Crystal & Symmetry & Case & Functional & Remark & Result \\
\hline
In3AsSb2 & P-3m1, trigonal & substitutional Ge impurity at the As site, sublattice concentration 1/4 & revTPSS & doubtful & density of states within about 0.4 eV of the Fermi level 0.496 states/eV per atom \\
Cd3SSe2 & P-3m1, trigonal & neutral Se-on-S antisite, calculated in a cell of 24 atoms & PBE+D3(BJ) & - & density of states within about 0.4 eV of the Fermi level 0.140 states/eV per atom \\
ScMgGe2 & Amm2, orthorhombic & - & SCAN & - & density of states within about 0.4 eV of the Fermi level 0.431 states/eV per atom \\
Al6SiGe & P-6m2 & Zn substituting for Ge, 25% Zn & PBE+D3 & - & density of states within about 0.4 eV of the Fermi level 0.420 states/eV per atom \\
Sr2ZrRuO6 & I4/m & F substituting for O (6-fold site), 16.7% F & LAK & - & density of states within about 0.4 eV of the Fermi level 0.161 states/eV per atom; spin polarisation near the Fermi level -80.90 %; net spin moment of the cell 1 μB; largest spin moment on one atom 0.824 μB \\
IrSrBaO4 & I4mm, tetragonal & - & DFT-PBEsol & doubtful & density of states within about 0.4 eV of the Fermi level 0.431 states/eV per atom \\
ordered Sn0.5Ge0.5 & R-3m, rhombohedral & substitutional Ta impurity at the Sn site, sublattice concentration 1/14 & optB88-vdW & doubtful & density of states within about 0.4 eV of the Fermi level 0.219 states/eV per atom \\
InHg & R-3m, rhombohedral & substitutional Pb impurity at the In site, sublattice concentration 1/16 & DFT-PBE & doubtful: the k-mesh, or the interpolation on it, may be too coarse & density of states within about 0.4 eV of the Fermi level 0.397 states/eV per atom \\
AgFe & P4/mmm, tetragonal & - & DFT-r2SCAN & - & density of states within about 0.4 eV of the Fermi level 0.658 states/eV per atom; spin polarisation near the Fermi level -61.56 %; largest spin moment on one atom 3.043 μB \\
ZrCo2Si2 & I4/mmm, tetragonal & substitutional Fe impurity at the Co site, doped with 25% iron & revPBE & - & density of states within about 0.4 eV of the Fermi level 0.595 states/eV per atom \\
A15 IrTi3 & Pm-3n, cubic & substitutional Ni impurity at the Ir site, sublattice concentration 1/8 & DFT-PBEsol & - & density of states within about 0.4 eV of the Fermi level 1.328 states/eV per atom \\
titanium disilicide & C2/c, monoclinic & substitutional As impurity at the Si site (12-fold site), sublattice concentration 1/20 & DFT-PBE & - & density of states within about 0.4 eV of the Fermi level 0.313 states/eV per atom \\
ZnSiAsSb & R3m, rhombohedral & neutral As vacancy, calculated in a cell of 28 atoms & optB88-vdW & - & density of states within about 0.4 eV of the Fermi level 0.158 states/eV per atom \\
ZnZr2 & I4/mmm & neutral N interstitial, 27-atom cell & r2SCAN+rVV10 & - & density of states within about 0.4 eV of the Fermi level 0.818 states/eV per atom \\
Cu2CoS4 & Imma, orthorhombic & - & DFT-PBEsol & - & density of states within about 0.4 eV of the Fermi level 0.672 states/eV per atom; energy of mixing from Co3S4 and Cu3S4 in the Fd-3m structure -58.57 meV/atom \\
HfZrC2 & R-3m & neutral Zr-on-Hf antisite, under +1% of biaxial strain in the (0001) plane ({111} on the underlying cubic axes), 32-atom cell & DFT-PBE & - & density of states within about 0.4 eV of the Fermi level 0.159 states/eV per atom \\